Simulation summary

We ran an optimally tuned hybrid (PBE-based, with a spin-orbit correction) on PbTi$_3$O$_7$ (space group P2$_1$/m) and found that its theoretical difference between the minimum direct gap and the fundamental gap with the optimally tuned hybrid functional is 0.36 eV.

We ran an optimally tuned hybrid (PBE-based, with a spin-orbit correction) on BeZn$_2$P$_2$ (space group I4$_1$/amd) and found that its theoretical difference between the minimum direct gap and the fundamental gap with the optimally tuned hybrid functional is 0.00 eV.

We ran an optimally tuned hybrid (PBE-based, with a spin-orbit correction) on Tl$_2$Ge$_2$O$_7$ (space group P2$_1$/c) and found that its theoretical difference between the minimum direct gap and the fundamental gap with the optimally tuned hybrid functional is 0.33 eV.

We ran an optimally tuned hybrid (PBE-based, with a spin-orbit correction) on In3ClF2 (space group R3) and found that its theoretical difference between the minimum direct gap and the fundamental gap with the optimally tuned hybrid functional is 0.21 eV.